Computed values

At the LDA level, the (100) facet of tetragonal AlNaSi (P4/nmm) (6.1 Å slab) shows a work function Φ of 4.0 eV.